{"compound": "ZrTe2 (zirconium ditelluride)", "space_group": "R-3m, No. 166", "method": "DFT-LDA", "lowest optical phonon at the zone centre (negative if imaginary) [cm⁻¹]": 98.45}
{"compound": "AgAlCd2Te4", "space_group": "I-42m, No. 121", "system": "-1.5% (001) biaxial strain", "method": "r2SCAN+D3(BJ)-ATM", "energy relative to the unstrained cell [meV/atom]": 1.997, "mean in-plane stress, positive in tension [GPa]": -0.666}
{"compound": "NbNi3", "space_group": "Pmmn", "system": "-1% uniaxial strain along [010]", "method": "r2SCAN+rVV10", "computed band gap [eV]": 0.00}
{"compound": "AlB4Hf", "space_group": "P6/mmm, No. 191", "system": "m/n superlattice, m = 2, n = 2", "method": "DFT (PBEsol)", "density of states within about 0.4 eV of the Fermi level [states/eV per atom]": 0.166}
{"compound": "CdSe7Zn6", "space_group": "R3m, No. 160", "method": "Stillinger-Weber (force field)", "bulk modulus [GPa]": 63}
{"compound": "As2BaCu", "space_group": "R-3m, No. 166", "method": "DFT (PBEsol)", "volume [Å³/atom]": 22.8}
{"compound": "AsBiLu2O8", "space_group": "C2, No. 5", "system": "-1.2% (001) biaxial strain", "method": "r2SCAN meta-GGA", "strain normal to the (001) plane [%]": 1.075}
{"compound": "BaS2Se4Sr5", "space_group": "C2/m, No. 12", "method": "DFT (PBEsol)", "static dielectric constant": 12.1}
{"compound": "BeZnSe2", "space_group": "P3m1", "method": "r2SCAN meta-GGA", "lattice constant a [Å]": 3.820, "lattice constant c [Å]": 6.324, "density [g/cm³]": 4.827, "mean distance to the nearest neighbour [Å]": 2.295, "shortest distance from Se to its first shell of neighbours [Å]": 2.232, "longest distance from Se to its first shell of neighbours [Å]": 2.438}
{"compound": "MoTaW2", "space_group": "Fm-3m, No. 225", "method": "PBEsol+SOC", "computed band gap [eV]": 0.00}
{"compound": "Ca2MgTe3", "space_group": "P-3m1", "method": "SevenNet-0 (machine-learned potential)", "formation energy [eV/atom]": -1.37}
{"compound": "YBi3Se4F4", "space_group": "P3m1", "method": "r2SCAN+rVV10+SOC", "hole mass (harmonic mean over directions) [m_e]": 1.277, "energy of mixing from BiSeF and YSeF in the P3m1 structure [meV/atom]": -25.86}
{"compound": "ordered LaYP0.5Sb0.5Bi", "space_group": "P2/m, No. 10", "method": "r2SCAN+D3(BJ)", "volume [Å³/atom]": 31.0}
{"compound": "InAl3N3As", "space_group": "R3m", "system": "+1.5% biaxial strain in the (0001) plane, other dimensions held", "method": "r2SCAN meta-GGA", "mean distance to the nearest neighbour [Å]": 2.014, "shortest distance from Al to its first shell of neighbours [Å]": 1.859, "longest distance from Al to its first shell of neighbours [Å]": 2.054}
{"compound": "BaTiF6", "space_group": "Fm-3m", "method": "DFT-LDA", "remark": "without LO-TO splitting", "highest zone-center phonon [cm-1]": 665}
{"compound": "Mg3Hg2Te5", "space_group": "R3m", "system": "at 2 GPa", "method": "DFT (PBEsol)", "lowest optical phonon at the zone centre (negative if imaginary) [cm⁻¹]": 14.02}
{"compound": "Al5PAs2Sb2", "space_group": "Imm2", "method": "vdW-DF2", "remark": "doubtful: it includes the strain energy of another functional's geometry", "formation energy [eV/atom]": -0.51}
{"compound": "Ag2CuPbTe4", "space_group": "I-42m", "method": "r2SCAN meta-GGA", "remark": "without LO-TO splitting", "highest zone-center phonon [cm-1]": 176}
{"compound": "CrCu2S4", "space_group": "P-42m, No. 111", "method": "HSE06 hybrid DFT", "computed band gap [eV]": 1.13}
{"compound": "CuIn2Zn", "space_group": "P6_3/mmc, No. 194", "method": "r2SCAN+SOC", "density of states within about 0.2 eV of the Fermi level [states/eV per atom]": 0.336}
{"compound": "SeTe2", "space_group": "P1, No. 1", "system": "biaxially strained by +1% in the (001) plane, cell otherwise fixed", "method": "HSE06+D3", "remark": "without LO-TO splitting", "highest zone-center phonon [cm-1]": 196}
{"compound": "FI2Y", "space_group": "P6_3/mmc, No. 194", "system": "+1.5% (11-20) biaxial strain", "method": "vdW-DF", "lowest optical phonon at the zone centre (negative if imaginary) [cm⁻¹]": 21.39}
{"compound": "CdI6InTl", "space_group": "P312, No. 149", "method": "r2SCAN meta-GGA", "electron effective mass [m_e]": 0.73}
{"compound": "PdPtSe2", "space_group": "Pmmm, No. 47", "system": "fixed PdPtS2 cell", "method": "MS-PBEl", "density of states within about 0.2 eV of the Fermi level [states/eV per atom]": 0.037}